According to PBEsol, cubic NaBa4Ta3O12 (Im-3m, no. 229) has a formation energy of -3.0 eV/atom.

At the LDA level, monoclinic Nb2V2B3 (C2/m, no. 12) (remark: doubtful: it includes the strain energy of another functional's geometry) shows a formation energy of -0.4 eV/atom.

At the PET-MAD-S 1.6 (machine-learned potential) level, triclinic ZrTeSe (P1, no. 1) (P1 configuration, 54% heteroatomic pairs) shows a formation energy of -1.2 eV/atom.

At the PBEsol level, CrNi2Ga (Pm-3m) (remark: not the ground state) shows a formation energy of -0.1 eV/atom.

At the MACE-MPA-0+D3(BJ) (machine-learned potential) level, trigonal ScAgP2Se6 (P-31c, no. 163) shows a formation energy of -0.6 eV/atom.

According to HSE06, tetragonal Tl3SeO4F (I4/mcm, no. 140) has a formation energy of -1.0 eV/atom.

At the rev-vdW-DF2 level, Sb2STe2 (Cm) shows a formation energy of -0.1 eV/atom.

At the BEEF-vdW level, orthorhombic Cd2PtO4 (Cmmm, no. 65) shows a formation energy of -0.9 eV/atom.

At the LDA level, monoclinic Cs2SnF2Br4 (C2/m, no. 12) (remark: doubtful: it includes the strain energy of another functional's geometry) shows a formation energy of -2.0 eV/atom.

According to PBEsol, rhombohedral YNiAl4Ga2 (R-3m, no. 166) has a formation energy of -0.4 eV/atom.

At the LDA level, tetragonal ScHfPb (P4/nmm, no. 129) (remark: doubtful: it includes the strain energy of another functional's geometry) shows a formation energy of -0.4 eV/atom.

At the rVV10 level, C4H9Cl2F3O3PSSb (P21/c) shows a formation energy of -0.8 eV/atom.

According to PBEsol, monoclinic YLuSi2O7 (C2, no. 5) has a formation energy of -3.3 eV/atom.

According to r²SCAN, monoclinic Co3AgCu4 (Cm, no. 8) has a formation energy of 0.2 eV/atom.

According to HSE06, half-Heusler TiPtSn (F-43m) has a formation energy of -1.0 eV/atom.

According to PBEsol, monoclinic ordered Mg0.25Cd0.75Se0.25S0.25Te0.5 (Cm, no. 8) has a formation energy of -0.6 eV/atom.

According to HSE06, hexagonal Ba2CuAgSb2 (P-6m2, no. 187) has a formation energy of -0.9 eV/atom.

According to r²SCAN, V10Si6C (P-31m) has a formation energy of -0.7 eV/atom.

At the r²SCAN level, rhombohedral Lu3CoO (R-3c, no. 167) shows a formation energy of -1.3 eV/atom.

According to HSE06, cubic PbLa2O4 (Fd-3m, no. 227) has a formation energy of -2.7 eV/atom.

According to HSE06, Mo2CrRuN4 (P-3m1) has a formation energy of 0.0 eV/atom.

At the SevenNet-0 (machine-learned potential) level, Ir2Ni12CuAg (Cmmm) shows a formation energy of 0.1 eV/atom.

According to MACE-MPA-0 (machine-learned potential), Mn7InN2 (P4/mmm) has a formation energy of -0.2 eV/atom.

According to HSE06, rhombohedral ordered Mg0.5Cd0.5SnO3 (R3, no. 146) has a formation energy of -1.8 eV/atom.